Q: What does PBEsol on r2SCAN geometries give for interstitial Ca in amorphous La$_{2}$O$_{3}$ (E$_{F}$ at midgap) (remark: not checked against measurements; a learned potential made the glass)?
A: The preferred charge state is 2 e.

Task: estimate the HSE06 on r2SCAN geometries result for O interstitial at the C-core 90° Shockley partial dislocation in carborundum [F-43m, cubic] (Burgers vector 1/6⟨112⟩, line along ⟨110⟩, glide plane (111), core structure: glide set, with the double-period reconstruction, one defect per 12.3 Å of line) (remark: not checked against measurements).
Answer: equilibrium charge state q at the dislocation core for E$_{F}$ = E$_{VBM}$ + E$_{g}$/2 2 e, most stable charge state in the bulk with the Fermi level at mid-gap 0.00 e and +2/+1 charge-state transition energy at the dislocation core, referenced to the bulk valence band edge 1.54 eV

Q: What does r2SCAN give for an extra Ir atom in borosilicate glass with four B to 15 Si (Fermi level at mid-gap) (remark: not checked against measurements; the glass is a bond-switching model)?
A: The preferred charge state is 0.00 e.

Q: What does PBEsol on r2SCAN geometries give for interstitial Ir in amorphous La$_{2}$Si$_{2}$O$_{7}$ (E$_{F}$ at midgap) (remark: not checked against measurements; a learned potential made the glass)?
A: The preferred charge state is 1 e.

Q: What does r2SCAN+rVV10 on r2SCAN geometries give for interstitial Pd in amorphous HfO$_{2}$ (E$_{F}$ at midgap) (remark: not checked against measurements; a learned potential made the glass)?
A: The preferred charge state is 0.00 e.

Task: estimate the HSE06 on r2SCAN geometries result for Sb-on-Al substitution in the Sb core of the 30° partial dislocation (Shockley type) in aluminium antimonide [F-43m, cubic] (Burgers vector 1/6⟨112⟩, line along ⟨110⟩, glide plane (111), core structure: glide set, with its core atoms paired along the line, one defect per 17.5 Å of line) (remark: not checked against measurements).
Answer: equilibrium charge state q at the dislocation core for E$_{F}$ = E$_{VBM}$ + E$_{g}$/2 -2 e, most stable charge state in the bulk with the Fermi level at mid-gap 1 e, charge transition level ε(+2/+1) in the bulk, relative to the VBM 0.52 eV, charge transition level ε(+1/0) in the bulk, relative to the VBM 0.91 eV and charge transition level ε(0/-2) in the bulk, relative to the VBM 1.73 eV

Task: estimate the DD-PBE0 on r2SCAN geometries result for interstitial Ba in amorphous Si$_{2}$N$_{2}$O (E$_{F}$ at midgap) (remark: not checked against measurements; a learned potential made the glass; no lower charge was tried).
Answer: preferred charge state 2 e

Q: What does HSE06 on r2SCAN geometries give for substitutional S on the N site at a pure-screw threading dislocation (b = c) in aluminium nitride [P6$_{3}$mc, hexagonal] (b = [0001], line direction [0001], lowest-energy core found, one defect every 10.0 Å along the line) (remark: not checked against measurements)?
A: The equilibrium charge state q at the dislocation core for E$_{F}$ = E$_{VBM}$ + E$_{g}$/2 is 1 e, the most stable charge state in the bulk with the Fermi level at mid-gap is 1 e and the +1/0 charge-state transition energy at the dislocation core, referenced to the bulk valence band edge is 3.77 eV.